Calculated properties

Formula & Space group & Theory & Remark & Result \\
\hline
C28H24HgN2O2S2 & P-1 & r²SCAN+rVV10 shifted to the HSE06 gap & - & static index of refraction (electronic only) 1.84; ε_∞ 3.40; real part of the complex refractive index at 589 nm 1.90; double refraction at long wavelengths 0.206; double refraction for 589 nm light 0.240; Abbe number V_d 20 \\
RaPb2S3 & #71 & r²SCAN+rVV10 & - & ⟨q_Bader⟩(Ra) 1.49 e; ⟨q_Bader⟩(Pb) 1.04 e; ⟨q_Bader⟩(S) -1.19 e \\
SrMnCuAs2 & I-4m2 & r2SCAN & - & principal EFG component V_zz at the As site -4.88 ×10²¹ V/m²; (V_xx − V_yy)/V_zz at the As site 0.07; magnitude of e²qQ/h at the As site 36.7 MHz; maximum arsenic nuclear quadrupole resonance (NQR) frequency 18.4 MHz \\
Pd12PtBi3 & P4/mmm & r2SCAN & - & ε″ (interband, 3 eV) 12; ε″ (interband, 5 eV) 6.2 \\
Sc3AgGa5 & P-62m & r2SCAN & - & Bader volume averaged over Sc sites 12.1 Å^3; Bader volume averaged over Ag sites 21.5 Å^3; Bader volume averaged over Ga sites 20.4 Å^3 \\
CuZnCr4Se8 & #216 & r2SCAN & metallic, and in good metals electrons carry most of the heat & K/μ 2.71; longitudinal speed of sound 4.57 km/s; transverse acoustic velocity 2.27 km/s; mean acoustic wave velocity 2.55 km/s; θ_D 278 K; κ_ph,min 0.68 W/mK \\
Y3AsTe2 & Immm & r²SCAN+rVV10 & - & energy width ΔE of the hyperbolic window 0.00 eV; mean imaginary part of the interband dielectric function from 800 to 2500 nm 6.1 \\
MgPd3Au2 & #65 & r2SCAN & - & Bader volume averaged over Mg sites 5.4 Å^3; Bader volume averaged over Pd sites 17.3 Å^3; Bader volume averaged over Au sites 19.1 Å^3 \\